First-principles data

According to ωB97M-V without VV10//ωB97X-D3(BJ), gaseous Nb(O)Me2 (name: dimethyloxoniobium) has a dipole moment of 3.21 D.
At the r2SCAN ΔSCF on r2SCAN+rVV10 geometries level, an O atom (in C2H7HfO2S; bonded to C and Hf; one of 2 alike) of the adsorbed product of the step O-Hf(OMe)3* + H2S → O-Hf(OMe)2(SH)* + MeOH (earlier: Hf(OMe)4 monomer binds at O-H and loses OMe as MeOH) on α-cristobalite SiO2(101) with 4.9 single silanols per nm² (coverage 0.61 per nm²) (remark: its lab check passed, but had no case like this; the product may have lower forms) shows an O 1s binding energy (referenced to the vacuum level of the adsorbate-free surface, calibrated to one measured line) of 537.20 eV, a ΔBE(O 1s) vs. the substrate peak of -0.77 eV, an initial-state O 1s chemical shift referenced to the substrate signal of -0.33 eV and a final-state contribution to the O 1s core-level shift relative to the substrate peak of -0.44 eV.